Calculated properties

| Crystal | Symmetry | Theory | Result |
|---|---|---|---|
| anticotunnite sodium sulphide | - | HSEsol | total magnetic moment per atom 0.00 μB per atom |
| AcCu3Mn4O12 | #204 | r²SCAN | total magnetic moment per atom 0.50 μB per atom |
| CCoY | #131 | r²SCAN | largest local moment 1.34 μ_B; μ_0M_s 0.00 T; absolute value of the spin polarization at EF 0.0 %; min(E_non-FM) − EFM -71 meV per magnetic atom |
| GeLiSe3Sr | #162 | HSEsol | mean atomic volume 25.0 Å³ per atom |